Task: estimate the HSE06-D3(BJ)//r2SCAN+rVV10 result for the etch step (*Si)GeH2Cl + HCl(g) → *SiH + GeH2Cl2(g) (HCl breaking the last Ge-Si back bond) on Si(111) surface with each topmost Si atom bonded to one H atom (1.15 nm² supercell) (remark: r2SCAN+rVV10 missed its lab check on barriers).
Answer: barrier height ΔE‡ above the adsorbed pre-reaction complex 1.93 eV, E(TS) − E(separated reactants) 1.64 eV and activation energy of the reverse reaction starting from the adsorbed products 1.93 eV

Task: estimate the HSE06-D3(BJ)//r2SCAN+rVV10 result for the etch step (*N)3Si(NH2) + HF(g) → (*N)2SiF(NH2) + *NH (HF breaking the Si-N back bond, with a neighbouring group of the surface as the proton's relay) on a-Si3N4 surface at coverages of 4.3 nm⁻² for NH2 and 4.3 nm⁻² for NH (Si center with Si-N distances of 1.73, 1.73, 1.79 and 1.79 Å before reaction, 1.79 Å bond cleaved, 1.16 nm² simulation cell) (remark: r2SCAN+rVV10 missed its lab check on barriers; a higher saddle may lie on the way; its edge-sharing tetrahedra may be unusually reactive; one patch of a glass that a learned potential made; one site of one small amorphous model; the surface is metastable, as it has a lower form).
Answer: barrier height ΔE‡ above the adsorbed pre-reaction complex 1.53 eV, E(TS) − E(separated reactants) 0.59 eV and reverse activation energy 2.57 eV

Q: What does RPBE//r2SCAN+rVV10 give for the reaction O-H* + SiH3(NMe2) → O-SiH3* + HNMe2 (first ligand exchange) on OH-covered a-SiO2 with 4.1 OH nm⁻² (surface cell area 1.45 nm²) (remark: r2SCAN+rVV10 missed its lab check on barriers; a lower path may exist; one patch of a glass that a learned potential made)?
A: The ΔE‡ (from the adsorbed state) is 0.30 eV, the apparent activation energy (TS relative to the separated reactants) is 0.09 eV, the reverse reaction barrier relative to the adsorbed product state is 0.50 eV and the maximum uphill energy along the full pathway through desorption, from any state to any later one is 0.34 eV.

Task: estimate the ωB97M-V//r2SCAN+rVV10 result for the reaction C6H5S* + H2 → PhSH + H* at a full inhibitor layer of benzenethiol (bound by PhSH + OH* → C6H5S* + H2O; 2.7 per nm²) on amorphous Al2O3 with 7.2 OH per nm² (1.11 nm² cell) (remark: r2SCAN+rVV10 missed its lab check on layers' densities and losses; a higher saddle may lie on the way; includes a surface proton's move; one patch of a glass that a learned potential made; other bonds change too; the reference surface relaxed to a lower form; the slab has a lower form).
Answer: barrier height measured from the adsorbed state 1.48 eV

Task: estimate the HSE06-D3(BJ)//r2SCAN+rVV10 result for the reaction H2S(g) → SH* + H* (dissociative adsorption) at two atoms of one trimer (bare As and bare As) on InAs (111)B (clean, 2x2 reconstruction) (surface cell area 1.92 nm²) (remark: r2SCAN+rVV10 missed its lab check on barriers).
Answer: ΔE‡ (from the adsorbed state) 1.73 eV, apparent activation energy (TS relative to the separated reactants) 1.40 eV and overall activation energy, largest rise from any state to a later one 1.73 eV

Q: What does r2SCAN+rVV10 give for the reaction MeSH → CH3S* + H* (MeSH = methanethiol) on bare Ru(0001) (1.01 nm² cell) (remark: this method missed its lab check on barriers)?
A: The barrier height measured from the adsorbed state is 0.17 eV and the apparent barrier (transition state vs. separated reactants) is -1.63 eV.

Task: estimate the HSE06-D3(BJ)//r2SCAN+rVV10 with a ωB97M-V cluster correction result for the etch step (*C)3SiH + I(g) → (*C)3Si• + HI(g) (I• taking H) on 4H-SiC(0001), with one H on each top Si atom (0.98 nm² cell) (remark: r2SCAN+rVV10 missed its lab check on barriers; no saddle was found; on the hexagonally stacked one of this polytype's two terraces; semilocal DFT tends to lower or remove radicals' barriers).
Answer: barrier height ΔE‡ above the adsorbed pre-reaction complex 1.13 eV

Task: estimate the RPBE//r2SCAN+rVV10 result for the etch step (*Ge)(*GeH)(*Si)SiF + HF(g) + H2O(g) → (*Ge)(*Si)SiF2 + *GeH2 + H2O(g) (HF breaking the Si-Ge dimer bond, with H2O as the proton's relay) on (100)-(2×1) Si0.5Ge0.5 with one H on each dimer atom (initial bond lengths at one Si site: Si–F 1.61 Å, Si–Si 2.36 Å, Si–Ge 2.39 and 2.45 Å, cell area 1.22 nm²) (remark: r2SCAN+rVV10 missed its lab check on barriers; a higher saddle may lie on the way; a lower path may exist; one random arrangement of the alloy; the saddle covers only a later part of the step).
Answer: barrier height measured from the adsorbed state 1.14 eV and energy of the transition state relative to the isolated reactants 0.90 eV